First-principles data

shorted capacitor with tetragonal (P42/nmc) Hf0.5Zr0.5O2(100) meeting the terminal Ti plane of TiN(111) at both interfaces, 8 cation planes thick, ordered alloy, clamped to the polar phase's lattice, pseudocubic indices, fourfold axis in the plane along the polar phase's long axis, rock-salt TiN strained to fit the film, abrupt single-domain model, at the wider of its two interfaces by r2SCAN+rVV10 (remark: not checked against measurements) → distance from the film's outermost cations to the electrode's first plane 2.64 Å, buckling of the electrode's first plane 0.20 Å, Bader charge of the nearer half of the electrode 5.76 e/nm², mean Bader charge of the film's outermost O -1.41 e, greatest height of the film's O beyond its outermost cations 1.52 Å
TiC/o-Hf0.5Zr0.5O2/TiC stack in short circuit ((001)-oriented Pca2_1 film, Ti-terminated (111) electrodes), 8 cation planes thick, ordered alloy, rock-salt TiC strained to fit the film, abrupt single-domain model, polarization counted from cubic fluorite, at the interface that the polarization points toward by r2SCAN+rVV10 (remark: not checked against measurements; the film became distorted at an interface; the film reconstructed here) → distance from the film's outermost cations to the electrode's first plane 2.70 Å, buckling of the electrode's first plane 0.13 Å, Bader charge of the nearer half of the electrode 5.89 e/nm², mean Bader charge of the film's outermost O -1.39 e, greatest height of the film's O beyond its outermost cations 1.56 Å
a shorted capacitor of wurtzite Al0.67Sc0.33N (0001) between Ti-ended TiB2(0001) electrodes, 8 cation planes thick, ordered alloy with zigzag chains of the rarer cation, AlB2-type TiB2 strained to fit the film, abrupt single-domain model, at the interface that the polarization points away from by r2SCAN+rVV10 (remark: not checked against measurements; the electrode is strained by up to 6.8%) → distance from the film's outermost cations to the electrode's first plane 2.46 Å, buckling of the electrode's first plane 0.08 Å, Bader charge of the nearer half of the electrode 6.03 e/nm², mean Bader charge of the film's outermost N -2.18 e, greatest height of the film's N beyond its outermost cations 0.85 Å
a shorted capacitor of wurtzite Ga0.67Sc0.33N (0001) between Nb-ended NbN(111) electrodes, 8 cation planes thick, ordered alloy with zigzag chains of the rarer cation, rock-salt NbN strained to fit the film, abrupt single-domain model, at the interface that the polarization points toward by r2SCAN+rVV10 (remark: not checked against measurements; the electrode is strained by up to 6.2%) → distance from the film's outermost cations to the electrode's first plane 2.27 Å, buckling of the electrode's first plane 0.34 Å, Bader charge of the nearer half of the electrode 2.47 e/nm², mean Bader charge of the film's outermost N -1.68 e, greatest height of the film's N beyond its outermost cations -0.26 Å